At the PBEsol ΔSCF on r²SCAN+rVV10 geometries level, a C atom (in C3H8AlO2; bonded to 3 H and C; one of 2 alike) of the adsorbed product of the step O-AlMe(OiPr)* + H2O → O-Al(OH)(OiPr)* + CH4 (earlier: AlMe2(OiPr) monomer binds at O-H and loses Me as CH4) on α-Al<sub>2</sub>O<sub>3</sub> (0001) (hydroxylated, bridging OH: 15.3 nm⁻²) (coverage 0.73 per nm²) (remark: not checked against measurements; the product may have lower forms) shows a carbon 1s core-electron binding energy shift (ΔCEBE) relative to C bonded to 3 H and one C in gaseous (CH3)2AlOCH(CH3)2 of -1.69 eV.
According to r²SCAN ΔSCF on r²SCAN+rVV10 geometries, a C atom (in a molecule with no bond to the surface; bonded to 2 H, N and C; one of 8 alike) of intact adsorbed Hf(NEt2)4 on β-Si3N4(0001) with 6.0 NH2 and 6.0 NH per nm² (coverage 0.67 per nm²) (remark: not checked against measurements) has a core-level C 1s binding-energy shift (relative to C bonded to 2 H, N and C in gaseous Hf(NEt2)4, a mean over 8 such atoms) of -0.97 eV, an initial-state part of the C 1s shift (relative to C bonded to 2 H, N and C in gaseous Hf(NEt2)4, a mean over 8 such atoms) of -0.16 eV and a final-state (screening) part of the C 1s shift (relative to C bonded to 2 H, N and C in gaseous Hf(NEt2)4, a mean over 8 such atoms) of -0.81 eV.
According to PBEsol ΔSCF on r²SCAN+rVV10 geometries, a C atom (in a molecule with no bond to the surface; bonded to 2 H, O and C; one of 4 alike) of intact adsorbed Si(OEt)4 on α-cristobalite SiO<sub>2</sub> (101) with a trimethylsiloxy grafting density of 2.4 nm⁻² and a surface OH density of 2.4 nm⁻² (coverage 0.61 per nm²) (remark: not checked against measurements; one of several forms of this termination) has a C 1s core-level shift (CLS) vs. gas-phase TEOS C bonded to 2 H, O and C of -0.71 eV.
At the HSE06 ΔSCF on r²SCAN+rVV10 geometries level, a C atom (bonded to 2 H, C and S) of intact adsorbed EtSH on amorphous HfO<sub>2</sub> surface at a coverage of 6.7 F atoms per nm² (coverage 0.84 per nm²) (remark: not checked against measurements; one small patch, and a learned potential made the glass; the surface is metastable, as it has a lower form) shows a carbon 1s core-level binding energy shift relative to C with 2 H, C and S neighbours in gaseous EtSH of -0.03 eV.
According to HSE06 ΔSCF on r²SCAN+rVV10 geometries, a C atom (in C9H17N2O3Zr; bonded to 2 H, N and O) of the adsorbed product of the step O-Zr(C5H5)(NMe2)2* + O3 → O-Zr(C5H5)(NMe2)(NMeCH2-OOOH)* (earlier: ZrCp(NMe2)3 binds at O-H and loses NMe2 as HNMe2) on hydroxylated m-ZrO<sub>2</sub>(-111) slab with 4.5 bridge-bonded OH per nm² of surface (coverage 0.75 per nm²) (remark: not checked against measurements; the product may have lower forms) has a C 1s CLS w.r.t. C coordinated to 3 H and 1 N in the free CpZr(NMe2)3 molecule of 0.87 eV.
According to PBEsol ΔSCF on r²SCAN+rVV10 geometries, a C atom (in C2H5Zn; bonded to 3 H and C) of reacted ZnEt2 (split into C2H5Zn (on C and Si) and C2H5 (on Si)) on clean (11-20) surface of the 4H polytype of SiC (coverage 0.93 per nm²) (remark: not checked against measurements; other products may be lower) has a shift in C 1s core-electron binding energy from that of C bonded to 3 H and C in gas-phase ZnEt2 of -0.22 eV.
According to r²SCAN ΔSCF on r²SCAN+rVV10 geometries, a C atom (in C12H9Co2O6; bonded to O and Co, and to Ru of the surface) of reacted dicobalt hexacarbonyl tert-butylacetylene (split into C12H9Co2O6 (on O and Ru) and H (on Ru)) on Ru(0001), with a quarter layer of O in hcp hollows (2×2) (coverage 0.57 per nm²) (remark: not checked against measurements; other products may be lower) has a core-level C 1s binding-energy shift (relative to C bonded to O and Co in gaseous CCTBA, a mean over 6 such atoms, after adding the adsorbate-free surface's work function) of -2.47 eV, an initial-state part of the C 1s shift (relative to C bonded to O and Co in gaseous CCTBA, a mean over 6 such atoms, after adding the adsorbate-free surface's work function) of 0.24 eV and a final-state (screening) part of the C 1s shift (relative to C bonded to O and Co in gaseous CCTBA, a mean over 6 such atoms, after adding the adsorbate-free surface's work function) of -2.71 eV.
According to r²SCAN ΔSCF on r²SCAN+rVV10 geometries, a C atom (in C3H9Si; bonded to 3 H and Si; one of 3 alike) of reacted SiMe3Cl (split into C3H10OSi (with OH from the slab, with no bond to the surface) and Cl (on Ga)) on GaN(0001), with OH on three in four of the top Ga atoms and H2O on the rest (coverage 0.95 per nm²) (remark: not checked against measurements; the slab has an unscreened polarization field; the surface is metastable, as it has a lower form; other products may be lower) has a C 1s CLS (ref.: C bonded to 3 H and 1 Si in gas-phase TMSCl) of -0.97 eV, an initial-state C 1s chemical shift relative to C bonded to 3 H and Si in gaseous chlorotrimethylsilane (SiMe3Cl) of -0.11 eV and a final-state (screening) part of the C 1s shift relative to C bonded to 3 H and Si in gaseous SiMe3Cl of -0.86 eV.
At the HSE06 ΔSCF on r²SCAN+rVV10 geometries level, a C atom (in CH3; bonded to 3 H, and to Si of the surface) of reacted ZnMe2 (split into CH3ClZn (with Cl from the slab, with no bond to the surface) and CH3 (on Si)) on 2×1-reconstructed Si(100) slab with both atoms of every dimer singly Cl-terminated (coverage 0.85 per nm²) (remark: not checked against measurements; other products may be lower) shows a core-level C 1s binding-energy shift (relative to C bonded to 3 H and Zn in gaseous ZnMe2) of -0.26 eV.
According to r²SCAN ΔSCF on r²SCAN+rVV10 geometries, a C atom (bonded to 3 H and Pt, and to Ru of the surface) of intact adsorbed Pt(MeCp)Me3 on bare RuAl(110) (coverage 1.00 per nm²) (remark: not checked against measurements; partly dissociated, with a bond stretched by over 18%; at best metastable, as a reacted form is lower) has a C 1s XPS chemical shift vs. C bonded to 3 H and Pt in gas-phase (MeCp)PtMe3 (adsorbate-free surface work function added) of -0.90 eV and a final-state (screening) part of the C 1s shift (relative to C bonded to 3 H and Pt in gaseous Pt(MeCp)Me3, after adding the adsorbate-free surface's work function) of -2.75 eV.
According to HSE06 ΔSCF on r²SCAN+rVV10 geometries, a C atom (in CH3O3S; bonded to 3 H and S) of the adsorbed product of the step OH* + MeSO3H → O3SMe* + H2O on hydroxylated β-Ga<sub>2</sub>O<sub>3</sub>(010) (5.8 terminal OH/nm², 5.8 bridging OH/nm²) (coverage 0.73 per nm²) (remark: not checked against measurements; the product may have lower forms) has a C 1s CLS (ref.: C bonded to 3 H and S in MeSO3H gas) of -1.43 eV.
According to PBEsol ΔSCF on HSE06 geometries, a C atom (bonded to 1 H at 1.11 Å and 3 Si at 1.86 to 1.90 Å; bonded to the added H; 1.1 Å into the 4H-SiC from the interface at the C face (000-1) of 4H-SiC) at interstitial H (charge 0; spin moment 1 μB; 2.1 Å into the 4H-SiC from the interface at the C face (000-1) of 4H-SiC) in a stack of N-incorporated SiO<sub>2</sub> on the polar surfaces of 4H-SiC (remark: atoms' shifts narrowly missed their lab check; one small model of the interface; the mean of any spin-split line) has a shift in the carbon 1s core-electron binding energy from its mean inside the pristine 4H-SiC of 0.15 eV.
At the RPBE ΔSCF on r²SCAN+rVV10 geometries level, a C atom (bonded to 3 H and C; 3.8 Å above the adsorbate-free surface's top heavy atom) of intact adsorbed AlEt3 on uncovered (0001) face of cobalt (coverage 1.19 per nm²) (remark: not checked against measurements; partly dissociated, with a bond stretched by over 18%; at best metastable, as a reacted form is lower; the hole is probably overscreened in this small cell) shows a core-level C 1s binding-energy shift (relative to C bonded to 3 H and C in gaseous AlEt3, after adding the adsorbate-free surface's work function) of -1.03 eV.
At the PBEsol ΔSCF on r²SCAN+rVV10 geometries level, a C atom (bonded to 3 H and S) of intact adsorbed MeSO3H on bare W(110) (coverage 0.88 per nm²) (remark: not checked against measurements; at best metastable, as a reacted form is lower) shows a core-level C 1s binding-energy shift (relative to C bonded to 3 H and S in gaseous MeSO3H, after adding the adsorbate-free surface's work function) of -1.42 eV.
According to PBEsol ΔSCF on r²SCAN geometries, Al on C's site next to N on C's site in C (Fd-3m) (charge -2, atom: C with 3 C at 1.51 to 1.52 Å and 1 Al at 1.87 Å, 1.9 Å from the defect) (remark: such values missed their lab check; one k-point can split like atoms by about 0.3 eV) has a binding-energy shift of the C 1s photoemission peak from its position in the defect-free material of -3.74 eV.